Simulation summary

Compound & Space group & System & Theory & Remark & Energy relative to the R3 ordering with 46% unlike pairs [meV atom⁻¹] \\
\hline
CdZnSn2O6 & R3, No. 146 & R3 order with 23% unlike pairs & PBEsol0 & doubtful: it includes the strain energy of another functional's geometry & 77.64 \\
Mg2AlNbO6 & R3 & R3 order with 77% unlike pairs & AM05 & doubtful: it includes the strain energy of another functional's geometry & 25.13 \\
Sc2InAlO6 & R3, No. 146 & R3 order with 100% unlike pairs & rSCAN & doubtful: it includes the strain energy of another functional's geometry & 7.154 \\
Li2NbBiO6 & R3 & R3 order with 54% unlike pairs & SCAN & doubtful: it includes the strain energy of another functional's geometry & 42.71 \\